First-principles data

CaMg₅Se₆ (space group C2/m), (010) face, 5.9 Å thin film | r²SCAN | electron affinity χ 4.34 eV
BiIn₂Sb₃Te₉ (space group Cm), two-dimensional crystal, 1-layer | r2SCAN+D3(BJ) | electron affinity χ 4.77 eV
CdHg₂Zn₂S₅ (space group R3m), (112̄0) face, 4.0 Å thin film | HSE | electron affinity χ 3.57 eV
Al₅P₂As₃ (space group C2), (100) face, 4.4 Å thin film | r2SCAN+D4 | electron affinity χ 4.71 eV
YTlGeBr₆ (space group P312), (112̄0) face, 7.2 Å thin film | GGA-PBEsol | electron affinity χ 3.35 eV
Zr2N2O (space group I4/mmm), (101) surface, 7.5 Å film | HISS | electron affinity χ 1.96 eV
CdS (space group R3m), (11-20) surface, 4.1 Å film | TASK | electron affinity χ 2.66 eV [experiment: CdS (P63mc): electron affinity = 4.5 eV (approximate value)]
Y₄SnTe₄ (space group C2/m), (010) face, 8.6 Å thin film | r2SCAN+SOC | electron affinity χ 3.77 eV
Sr2CuP2O8 (space group C2/m), (001) surface, 12.6 Å film | r²SCAN (remark: not the ground state) | electron affinity χ 4.48 eV
CsNaPH (space group P3m1), (112̄0) face, 15.2 Å thin film | HISS | electron affinity χ 1.62 eV
BiInSe₃ (space group Pnma), (001) face, 13.5 Å thin film | GGA-PBEsol | electron affinity χ 4.36 eV
KAlS2 (space group C2/c), (001) surface, 7.6 Å film | HSE | electron affinity χ 2.18 eV
Pb₅STe₄ (space group C2/m), (100) face, 12.9 Å thin film | GGA-PBEsol | electron affinity χ 4.06 eV
GaAlAsSb (space group R3m), (112̄0) face, 6.3 Å thin film | DFT-LDA | electron affinity χ 4.90 eV
Y₂CN₂O₂ (space group P3̄m1), (112̄0) face, 7.4 Å thin film | HSE12 | electron affinity χ 1.16 eV
Pb₂SO₄F₂ (space group C2/c), (001) face, 4.1 Å thin film | DFT-LDA | electron affinity χ 2.01 eV
HCdOF, (010)-oriented slab, thickness ≈ 11 Å, indices referred to the ordered cell, Cl substituted for the outermost F | N12-SX | electron affinity χ 4.49 eV
Ga₂AsBi (space group I4̄2d), (110) face, 19.1 Å thin film | r²SCAN | electron affinity χ 4.18 eV
CsLaTe2 (space group R3m), (11-20) surface, 4.7 Å film | HISS | electron affinity χ 2.27 eV
BaH₄O₂Br₂ (space group C2/c), (001) face, 7.6 Å thin film | GGA-PBEsol | electron affinity χ 2.05 eV
Ga₂GeS (space group I4̄2d), (110) face, 15.8 Å thin film | r²SCAN | electron affinity χ 3.92 eV
CdZn₂S₂Se (space group P6₃mc), (101̄0) face, 6.8 Å thin film | vdW-DF3-opt2 | electron affinity χ 4.33 eV
In₃AsSSe₂ (space group Pmn2₁), (100) face, 4.1 Å thin film | BEEF-vdW | electron affinity χ 4.05 eV
Co2Ge3O8 (space group C2/m), (100) surface, 14.3 Å film | HISS | electron affinity χ 1.87 eV